Simulation summary

PBE gives trigonal In3BN4 [#156] (remark: doubtful: the gap is so narrow that the bands may be crossed or inverted) a theoretical band gap of 0.06 eV.
PBE+D3(BJ)-ATM predicts that cubic Ag3NbSe4 [#215] has a bulk modulus of 25 GPa.
r2SCAN gives tetragonal PdAuAg6 [#123] (uniaxially strained by -1% along [001]) a lattice constant a of 4.099 Å, a lattice constant c of 8.076 Å, a density of 11.63 g/cm³, a mean distance to the nearest neighbour of 2.866 Å, a shortest distance from Au to its first shell of neighbours of 2.898 Å and a longest distance from Au to its first shell of neighbours of 2.899 Å.
PBE+D3(BJ) predicts that trigonal W2TiReS8 [#156] has an energy of formation of -0.90 eV/atom.